Calculated properties

| Compound | Space group | Functional | Remark | Result |
|---|---|---|---|---|
| tetragonal LaZnSi | I41md, no. 109 | PET-MAD-S 1.6 (machine-learned potential) | - | C44 34.14 GPa; Poisson's ratio (Voigt–Reuss–Hill average) 0.255; longitudinal wave speed cL in a polycrystal 4.325 km s⁻¹; speed of sound (shear waves, polycrystal) 2.479 km s⁻¹; Debye temperature derived from elastic moduli 290.1 K |
| Ti4NiPt | P4/mmm | PET-OMat-S (machine-learned potential) | - | C44 78.20 GPa; Poisson's ratio (Voigt–Reuss–Hill average) 0.333; longitudinal wave speed cL in a polycrystal 5.204 km s⁻¹; speed of sound (shear waves, polycrystal) 2.605 km s⁻¹; Debye temperature derived from elastic moduli 349.8 K |
| tetragonal ordered KNaSe0.5Te0.5 | P4mm, no. 99 | DFT (PBEsol) | - | C44 10.43 GPa; Poisson's ratio (Voigt–Reuss–Hill average) 0.267; longitudinal wave speed cL in a polycrystal 3.439 km s⁻¹; speed of sound (shear waves, polycrystal) 1.939 km s⁻¹; Debye temperature derived from elastic moduli 204.2 K |
| rhombohedral Ti4Ir2Co | R-3m, no. 166 | MACE-MPA-0 (machine-learned potential) | - | C44 55.41 GPa; Poisson's ratio (Voigt–Reuss–Hill average) 0.349; longitudinal wave speed cL in a polycrystal 5.012 km s⁻¹; speed of sound (shear waves, polycrystal) 2.416 km s⁻¹; Debye temperature derived from elastic moduli 320.8 K |
| NaLi2CrO4 | I-42m | PET-OMat-S (machine-learned potential) | - | C44 41.67 GPa; Poisson's ratio (Voigt–Reuss–Hill average) 0.296; longitudinal wave speed cL in a polycrystal 5.730 km s⁻¹; speed of sound (shear waves, polycrystal) 3.085 km s⁻¹; Debye temperature derived from elastic moduli 450.4 K |
| tetragonal TiVW | P4/nmm, no. 129 | PET-OMAD-S (machine-learned potential) | - | C44 20.53 GPa; Poisson's ratio (Voigt–Reuss–Hill average) 0.413; longitudinal wave speed cL in a polycrystal 4.321 km s⁻¹; speed of sound (shear waves, polycrystal) 1.664 km s⁻¹; Debye temperature derived from elastic moduli 228.1 K |
| tetragonal ZrV4Ru5 | P4/mmm, no. 123 | MACE-MPA-0 (machine-learned potential) | - | C44 65.37 GPa; Poisson's ratio (Voigt–Reuss–Hill average) 0.350; longitudinal wave speed cL in a polycrystal 5.728 km s⁻¹; speed of sound (shear waves, polycrystal) 2.753 km s⁻¹; Debye temperature derived from elastic moduli 377.4 K |
| tetragonal MgAg2Cu | I4/mmm, no. 139 | EAM (force field) | - | C44 39.21 GPa; Poisson's ratio (Voigt–Reuss–Hill average) 0.411; longitudinal wave speed cL in a polycrystal 4.099 km s⁻¹; speed of sound (shear waves, polycrystal) 1.592 km s⁻¹; Debye temperature derived from elastic moduli 208.8 K |
| tetragonal CdBe3Te4 | I-42m, no. 121 | r2SCAN meta-GGA | - | C44 38.34 GPa; Poisson's ratio (Voigt–Reuss–Hill average) 0.260; longitudinal wave speed cL in a polycrystal 4.242 km s⁻¹; speed of sound (shear waves, polycrystal) 2.416 km s⁻¹; Debye temperature derived from elastic moduli 271.8 K |
| rhombohedral V6WO12 | R-3, no. 148 | PET-OMat-S (machine-learned potential) | - | C44 83.09 GPa; Poisson's ratio (Voigt–Reuss–Hill average) 0.317; longitudinal wave speed cL in a polycrystal 7.129 km s⁻¹; speed of sound (shear waves, polycrystal) 3.689 km s⁻¹; Debye temperature derived from elastic moduli 556.7 K |
| rhombohedral Ba4ZrTa3O12 | R-3m, no. 166 | MACE-MPA-0 (machine-learned potential) | - | C44 18.68 GPa; highest Γ-point phonon frequency of the simulation cell 651.5 cm-1; Poisson's ratio (Voigt–Reuss–Hill average) 0.354; longitudinal wave speed cL in a polycrystal 4.470 km s⁻¹; speed of sound (shear waves, polycrystal) 2.127 km s⁻¹; Debye temperature derived from elastic moduli 286.4 K |
| trigonal BaVRuO6 | P312, no. 149 | DFT (PBEsol) | not the ground state | C44 32.85 GPa; largest atomic spin magnetic moment 1.514 μ_B; Poisson's ratio (Voigt–Reuss–Hill average) 0.338; longitudinal wave speed cL in a polycrystal 5.427 km s⁻¹; speed of sound (shear waves, polycrystal) 2.682 km s⁻¹; Debye temperature derived from elastic moduli 370.6 K |
| tetragonal Tl4InBr5 | I4/m, no. 87 | PET-MAD-S 1.6 (machine-learned potential) | - | C44 1.25 GPa; Poisson's ratio (Voigt–Reuss–Hill average) 0.382; longitudinal wave speed cL in a polycrystal 2.066 km s⁻¹; speed of sound (shear waves, polycrystal) 0.903 km s⁻¹; Debye temperature derived from elastic moduli 91.16 K |
| ZrTa4Nb3N8 | P3m1 | HSE06 hybrid DFT | - | C44 221.3 GPa; Poisson's ratio (Voigt–Reuss–Hill average) 0.229 |
| Ni2Cu3Al3 | P-62m | MACE-MPA-0 (machine-learned potential) | - | C44 63.25 GPa; Poisson's ratio (Voigt–Reuss–Hill average) 0.308; longitudinal wave speed cL in a polycrystal 5.583 km s⁻¹; speed of sound (shear waves, polycrystal) 2.939 km s⁻¹; Debye temperature derived from elastic moduli 420.1 K |
| BaCoRhGe2 | I-4m2 | PET-OMat-S (machine-learned potential) | - | C44 40.59 GPa; Poisson's ratio (Voigt–Reuss–Hill average) 0.267; longitudinal wave speed cL in a polycrystal 3.885 km s⁻¹; speed of sound (shear waves, polycrystal) 2.189 km s⁻¹; Debye temperature derived from elastic moduli 262.1 K |
| trigonal KRhTe2 | P-3m1, no. 164 | PET-OMAD-S (machine-learned potential) | - | C44 21.19 GPa; Poisson's ratio (Voigt–Reuss–Hill average) 0.285; longitudinal wave speed cL in a polycrystal 3.544 km s⁻¹; speed of sound (shear waves, polycrystal) 1.944 km s⁻¹; Debye temperature derived from elastic moduli 213.6 K |
| hexagonal InAl2P2As | P63mc, no. 186 | PET-OMat-S (machine-learned potential) | - | C44 31.32 GPa; Poisson's ratio (Voigt–Reuss–Hill average) 0.279; Vickers hardness (empirical model) 5.297 GPa; longitudinal wave speed cL in a polycrystal 5.633 km s⁻¹; speed of sound (shear waves, polycrystal) 3.120 km s⁻¹; Debye temperature derived from elastic moduli 361.4 K |
| tetragonal V3FePt12 | P4/mmm, no. 123 | MACE-MPA-0 (machine-learned potential) | - | C44 133.0 GPa; Poisson's ratio (Voigt–Reuss–Hill average) 0.309 |
| MoRu5Co | P3m1 | r2SCAN meta-GGA | doubtful | C44 137.1 GPa; Poisson's ratio (Voigt–Reuss–Hill average) 0.286 |
| rhombohedral Ru2CoNi2Al3 | R3m, no. 160 | SevenNet-0 (machine-learned potential) | - | C44 36.90 GPa; Poisson's ratio (Voigt–Reuss–Hill average) 0.396; longitudinal wave speed cL in a polycrystal 5.796 km s⁻¹; speed of sound (shear waves, polycrystal) 2.408 km s⁻¹; Debye temperature derived from elastic moduli 349.3 K |
| hexagonal Ta2AgAl3 | P63/mmc, no. 194 | SevenNet-0 (machine-learned potential) | - | C44 26.30 GPa; Poisson's ratio (Voigt–Reuss–Hill average) 0.356; longitudinal wave speed cL in a polycrystal 4.569 km s⁻¹; speed of sound (shear waves, polycrystal) 2.160 km s⁻¹; Debye temperature derived from elastic moduli 286.1 K |
| tetragonal PtNi8 | I4/mmm, no. 139 | PET-OMat-S (machine-learned potential) | - | C44 123.0 GPa; Poisson's ratio (Voigt–Reuss–Hill average) 0.309; longitudinal wave speed cL in a polycrystal 5.506 km s⁻¹; speed of sound (shear waves, polycrystal) 2.896 km s⁻¹; Debye temperature derived from elastic moduli 428.5 K |
| tetragonal Sr2Rh4ZnSn3 | P-4m2, no. 115 | PET-OMat-S (machine-learned potential) | - | C44 27.78 GPa; Poisson's ratio (Voigt–Reuss–Hill average) 0.364 |